DFT results

rhombohedral PbCd2TiO6 in R3 by r2SCAN => V/N 12.9 Å³ per atom
cubic Pb2ScSbO6 in Pa-3 by r2SCAN => V/N 13.5 Å³ per atom
Y3GaN in Pm-3m by r2SCAN => V/N 21.2 Å³ per atom
cubic GeAs in Fm-3m by r2SCAN => V/N 19.4 Å³ per atom
orthorhombic BaMg2Cd4 in Pnma by r2SCAN => V/N 25.5 Å³ per atom
trigonal ZnNi2O3 in P-3m1 by r2SCAN => V/N 9.3 Å³ per atom
FeIn in P4/mmm by r2SCAN => V/N 16.6 Å³ per atom
orthorhombic LiCaFeAs2 in Cccm by r2SCAN => V/N 19.2 Å³ per atom
ScTe3 in Cmcm by PBEsol => V/N 27.3 Å³ per atom
rhombohedral RbAuZn2 in R3m by r2SCAN => V/N 27.7 Å³ per atom
hexagonal Rb4Pt3S5 in P63/mcm by r2SCAN => V/N 27.1 Å³ per atom
orthorhombic Be2BO2(BO3) in Ima2 by r2SCAN => V/N 8.4 Å³ per atom
Nb4C3N in R-3m by r2SCAN => V/N 11.2 Å³ per atom
orthorhombic BaPb2F6 in Immm by r2SCAN+rVV10 => V/N 17.9 Å³ per atom
orthorhombic TlAgTiTe3 in Cmcm by r2SCAN => V/N 28.5 Å³ per atom
rhombohedral InO(NO3) in R-3 by r2SCAN+rVV10 => V/N 11.9 Å³ per atom